Computed values

a-SiO2 (4.1 OH/nm²), reaction Ru(tmm)(CO)3 → Ru(tmm)(CO)2* + CO (Ru(tmm)(CO)3 = tricarbonyl(trimethylenemethane)ruthenium) at a full inhibitor layer of HCOOH (bound by HCOOH + OH* → CHO2* + H2O; 4.1 per nm²), 1.45 nm² periodic slab, gas held at 10 Pa | transition-state theory on optB88-vdW//r2SCAN+rVV10 (remark: not checked against measurements; one patch of a glass that a learned potential made; the separated products may be too high; the slab has a lower form; with estimated vibrations) | kB T² d ln k_des/dT for the gaseous product at 250 °C 0.29 eV | log10 of the desorption rate constant of the gaseous product in s⁻¹ at 250 °C 12.4